Computed values

WC run on SnPbTe2 in R-3m, (11-20) face, film thickness 4.5 Å (remark: doubtful: it includes the strain energy of another functional's geometry) finished: surface formation energy = 0.3 J m-2
PBEsol run on CsSeO4 in I41/amd, (001) face, film thickness 3.6 Å finished: surface formation energy = 0.1 J m-2
PBE run on Al3CuPt in P3m1, (11-20) face, film thickness 6.4 Å finished: surface formation energy = 1.2 J m-2
rigid-ion Morse (force field) run on SnTiO4 in I-4m2, (100) face, film thickness 3.8 Å finished: surface formation energy = 1.6 J m-2
LDA run on rock-salt ScP, (001) face, film thickness 8.0 Å finished: surface formation energy = 1.0 J m-2
PBE run on NbC in P63/mmc, (10-10) face, film thickness 5.4 Å finished: surface formation energy = 2.4 J m-2; vs expt.: NbC (Fm-3m): mean surface energy 2.35 J/m²
PBEsol run on NaTl-type LiZn in Fd-3m, (111) surface, 7.0 Å film finished: surface formation energy = 0.9 J m-2
r2SCAN+SOC run on Mo2Ta in Fmmm, (100) face, film thickness 9.5 Å (remark: doubtful: it includes the strain energy of another functional's geometry) finished: surface formation energy = 3.6 J m-2
PET-OMAD-S (machine-learned potential) run on Ga2IrLi in Fm-3m, (110) face, film thickness 6.4 Å finished: surface formation energy = 1.0 J m-2
revTPSS run on wurtzite MgSe, (11-20) face, film thickness 8.4 Å (remark: doubtful: it includes the strain energy of another functional's geometry) finished: surface formation energy = 0.4 J m-2
MEAM (force field) run on Cu2Co in I4/mmm, (001) face, film thickness 16.5 Å finished: surface formation energy = 1.4 J m-2
rSCAN run on bct Sn in I4/mmm, (101) face, film thickness 11.0 Å (remark: doubtful: it includes the strain energy of another functional's geometry) finished: surface formation energy = 0.3 J m-2; vs expt.: Sn (I41/amd): mean surface energy 0.68 J/m² (at the melting point)